{"formula": "rutile SnO2", "case": "In_Sn center, charge +1, spin 1, about C2v symmetry, nucleus: O with 2 Sn at 2.17 to 2.18 Å and 1 In at 2.31 Å, with the most spin, mean of 2 alike", "xc": "HSE06", "¹⁷O isotropic hyperfine coupling constant [MHz]": -25.8, "¹⁷O anisotropic HFCC A_aniso (A∥ = A_iso + 2A_aniso) [MHz]": -65.9, "e²qQ/h for ¹⁷O [MHz]": -13.6, "EFG asymmetry (Vxx − Vyy)/Vzz": 0.29, "Voronoi atomic spin population ρ [electrons]": 0.904, "s-projected spin magnetization within the atom's PAW sphere [electrons]": 0.013}
{"formula": "the gas-phase dissociative electron attachment e⁻ + Hf(OMe)4(thf) → Hf(OMe)3(thf) + OCH3⁻", "case": "thf: tetrahydrofuran", "xc": "r2SCAN-D4//ωB97X-D3(BJ)", "remark": "not checked against measurements", "thermochemical threshold at 0 K [eV]": 3.46}
{"formula": "cubic Ru1 Si1", "sg": "Pm-3m", "case": "Be solute, rich limits from the elemental reference phases or the onset of spontaneous vacancy formation, neglecting secondary compound phases", "xc": "r2SCAN", "remark": "this method missed its lab check; may not be converged with the cell's size; this route is in doubt", "Q (V_Si mechanism, equilibrium, Ru-rich, from the most stable site) [eV]": 2.40, "Q (V_Si mechanism, equilibrium, Si-rich, from the most stable site) [eV]": 2.67}
{"formula": "hydroxylated β-Ga2O3(010) at a terminal OH coverage of 5.8 nm⁻² and a bridging OH coverage of 5.8 nm⁻²", "case": "C atom (in C2H6GaO3; bonded to 3 H and Ga) of the adsorbed product of the step O-GaMe2* + O3 → O-GaMe(OOOMe)* (earlier: GaMe3 binds at O-H and loses Me as CH4), coverage 0.73 × 10¹⁴ cm⁻²", "xc": "PBEsol ΔSCF on r2SCAN+rVV10 geometries", "remark": "its lab check passed, but had no case like this; the product may have lower forms", "binding energy Eb of the carbon 1s level with respect to the vacuum level of the surface without adsorbates (calibrated to one measured line) [eV]": 289.51}
{"formula": "a single Ti adatom on Au(100)", "xc": "transition-state theory on RPBE with r2SCAN+rVV10's prefactor", "remark": "the same calculation in r2SCAN+rVV10 missed its lab check on barriers; the adatom is metastable, as it's lower once it enters or rearranges the surface; functionals disagree on its spin", "hopping rate per path in the easiest direction at 25 °C [s⁻¹]": 7.6e-07, "hopping rate per path in the easiest direction at 100 °C [s⁻¹]": 0.0046, "hopping rate per path in the easiest direction at 250 °C [s⁻¹]": 93, "hopping rate per path in the easiest direction at 400 °C [s⁻¹]": 23000}
{"formula": "sapphire (Al2O3)", "case": "Ru_i center, charge -1, spin 1/2, about C1 symmetry, nucleus: Al with 6 O at 1.86 to 2.05 Å, 2.88 Å from the atom with the most spin", "xc": "r2SCAN on HSE06 geometries", "remark": "this charge is never the stable one; the isotropic part lacks core polarization", "²⁷Al isotropic hyperfine coupling constant [MHz]": -10.6, "b(²⁷Al) = (A∥ − A_iso)/2 [MHz]": 1.20}
{"formula": "Si0.5Ge0.5(100) surface with OH on the Si atom and H on the Ge atom of every dimer, on alternating sides of the dimer row", "case": "etch step (*Ge)2(*GeH)Si(OH) + HF(g) → (*Ge)2SiF(OH) + *GeH2 (HF breaking the Si-Ge dimer bond), at the silicon atom that originally has one 1.66 Å Si-O bond and 2.39, 2.39 and 2.46 Å Si-Ge bonds, losing the 2.46 Å bond, 1.22 nm² per cell", "xc": "RPBE//r2SCAN+rVV10", "remark": "r2SCAN+rVV10 missed its lab check on barriers; one random arrangement of the alloy", "intrinsic activation barrier (referenced to the adsorbed reactants) [eV]": 1.63, "ΔE‡ measured from the separated reactants [eV]": 1.27, "reverse barrier [eV]": 2.10}
{"formula": "CH3 on C2H5-precovered Ru(10-15) (5.9 C2H5/nm²)", "case": "cell cross-section 1.35 nm^2", "xc": "rev-vdW-DF2", "remark": "the layer rearranges into a higher form than its reference, and a lower one may exist; the layer has a lower arrangement that the search missed; the search may have missed a lower arrangement of the layer", "shortest C–Ru bond length between adsorbate and surface [Å]": 2.14, "C–H bond length in the adsorbate [Å]": 1.10}
{"formula": "prereaction complex for the ligand exchange Hf(C2H5)2F2(g) + Zn(C2H5)2(g) → Hf(C2H5)3F(g) + Zn(C2H5)F(g)", "case": "S = 0", "xc": "ωB97X-D3(BJ)", "r(Zn–F) for the bond made in the reaction [Å]": 2.43, "Zn-F Mayer bond order (bond formed by the reaction)": 0.11}
{"formula": "perovskite-phase SrTiO3 with Ca occupying 4 of the Sr sites and Hf occupying 4 of the Ti sites in 8 formula units", "case": "P1, one SQS, σij = 0, pseudocubic frame with a ≤ b ≤ c", "xc": "PBEsol", "remark": "not checked against measurements; the perovskite cell's tilts and polarity may come from its cation order; the cell is polar, so this may be a frozen ferroelectric's response; omits the quantum motion that keeps real SrTiO3 non-polar; includes local shifts around the defects", "formal-charge ionic polarization [μC cm⁻²]": 8.3}
{"formula": "bare Ir(111)", "case": "ordered monolayer of the thiol C10H5F17S (R-SH → RS* + ½ H2, R = 1H,1H,2H,2H-perfluorodecyl), 2.62 molecules per nm², 1 per cell", "xc": "rev-vdW-DF2", "remark": "this kind of calculation missed its lab check; such tilts were far too large", "tail tilt angle θ from the surface normal [degrees]": 50}
{"formula": "α-cristobalite SiO2(101) with 2.4 OSiMe3 and 2.4 OH per nm²", "case": "band of the rock of CH3 bonded to Si (the highest in wavenumber of 3 such; 3 modes per cell) at the reacting site after the step O-H* + SiMe3(NMe2) → O-SiMe3* + HNMe2, 1.6 nm² cell", "xc": "r2SCAN+rVV10", "remark": "such values missed their lab check in r2SCAN+rVV10; one of several forms of this termination; the product may have lower forms", "position of the band's lowest-lying mode in the harmonic approximation [cm^-1]": 852, "harmonic wave number of the uppermost mode in the band [cm^-1]": 878, "band position in the harmonic approximation with the electric vector perpendicular to the surface [cm^-1]": 871, "infrared absorption wavenumber (harmonic approx., in-plane field) [cm^-1]": 858}
{"formula": "reaction Mo((CH3)3CN)2(N(CH3)2)2* → Mo(CH3C(CH2)(CH3)N)((CH3)3CN)(N(CH3)2)2* + H* on Mo(321) precovered with 3.0 N(CH3)2 per nm²", "case": "cell cross-section 1.67 nm^2", "xc": "RPBE//rev-vdW-DF2", "remark": "any barrier to entering the layer is left out", "transition-state energy referenced to the vapour-phase reactant [eV]": 6.38}
{"formula": "InAs (F-43m) with Sn on 3.12% of the As sites (5.6×10²⁰ cm⁻³)", "case": "periodic array of neutral dopants, at the undoped r2SCAN+rVV10 lattice, no spin-orbit coupling", "xc": "HSE06 on r2SCAN geometries", "remark": "not checked against measurements", "Fermi level position below the VBM in a rigid-band model of the undoped host with the same number of holes [eV]": 0.190, "Fermi-level density of states N(EF) for the same number of holes in rigid host bands [per eV per cm³]": 4.5e+21}
{"formula": "the aqueous cleavage of the Si-F bond of Si(SiH3)3-F (a cluster model of silicon after a halogen's etch) by OH⁻", "case": "6 further explicit waters, etchant at 1 mol/L, associative path", "xc": "PBE0-D3(BJ)/SMD//B3LYP-D4", "remark": "this method missed its lab check", "maximum Gibbs energy rise from the reactants or any minimum to a later transition state at 25 °C [kJ mol⁻¹]": 15.6, "log10 of the Eyring rate constant per bond (s⁻¹) at 25 °C and 1 M etchant": 10.1}
{"formula": "rocksalt (RS) Zn0.67Mg0.33O supercell with 8.33 substitutional Na atoms per 100 cation sites and 4.17 compensating vacancies per 100 O sites", "case": "zero external stress, random alloy modelled by one Zn28Mg16Na4O46 SQS", "xc": "LDA", "remark": "the same calculation in r2SCAN+rVV10 missed its lab check", "ΔE vs. wurtzite (B4) [meV per formula unit]": -18.0}